First-principles data

Compound; Space group; System; Theory; Result
HfVS4; P-3m1; Sb substituting for Hf, 1 in 6; PBEsol+DMFT; "largest lasting magnetic moment of any d shell in the paramagnetic regime 1.068 μB; largest instantaneous d-shell magnetic moment 1.982 μB"
vanadium(IV) selenide; P63/mmc; neutral Vac(Se) defect (site 2 of 2), supercell size: 36 atoms; PBEsol+DMFT; "largest lasting magnetic moment of any d shell in the paramagnetic regime 0.880 μB; largest instantaneous d-shell magnetic moment 1.990 μB"
TiZnGa; P-6m2; -; PBEsol+DMFT; "largest lasting magnetic moment of any d shell in the paramagnetic regime 0.171 μB; largest instantaneous d-shell magnetic moment 1.706 μB; mass enhancement factor 1.205"
Mg6CoSn2; P-62m; neutral Sn(Mg) defect (13-fold site), supercell size: 27 atoms; PBEsol+DMFT; "largest lasting magnetic moment of any d shell in the paramagnetic regime 0.329 μB; largest instantaneous d-shell magnetic moment 1.421 μB"